First-principles data

Formula	Symmetry	Case	Functional	Result
L21 TaCo₂Al	-	ε_biax = +2% in the (110) plane	MACE-MPA-0 (machine-learned potential)	energy relative to the unstrained cell 11.07 meV/atom; mean in-plane stress, positive in tension 6.500 GPa
FeCo₂PtN	P4/mmm, tetragonal	ε_biax = -2% in the (001) plane	SevenNet-0 (machine-learned potential)	energy relative to the unstrained cell 10.55 meV/atom; mean in-plane stress, positive in tension -8.358 GPa
Sr₂PtAuGa₁₂	I4/mmm, tetragonal	ε_biax = +1% in the (100) plane	PET-OMat-S (machine-learned potential)	energy relative to the unstrained cell 0.875 meV/atom; mean in-plane stress, positive in tension 0.754 GPa
ordered Sb₂S₀.₅Se₀.₅Te₂	-	isolated sheet, uniaxial strain ε_xx = +1%, x ∥ shortest lattice vector	CHGNet 0.3.0 (machine-learned potential)	energy relative to the unstrained cell 0.097 meV/atom; uniaxial stress, positive in tension 0.103 N/m